Computed values

- NaTl-type LiZn: PBEsol + Boltzmann transport (remark: the same calculation in r2SCAN missed its lab check) phonon-limited electrical resistivity at 295 K 7.07 μΩ-cm, phonon-limited electrical resistivity at 373 K 9.21 μΩ-cm, phonon-limited electrical resistivity at 673 K 17.2 μΩ-cm
- a-Al2O3 slab with 7.2 surface OH per nm², reaction Ru(chd)(CO)3 → Ru(chd)(CO)2* + CO (Ru(chd)(CO)3 = tricarbonyl(1,3-cyclohexadiene)ruthenium), 1.11 nm² cell: rev-vdW-DF2//r2SCAN+rVV10 (remark: r2SCAN+rVV10 missed its lab check on barriers; one patch of a glass that a learned potential made; other bonds change too; the slab has a lower form) activation energy from the adsorbed state 1.48 eV, E_TS relative to the separated reactants 0.69 eV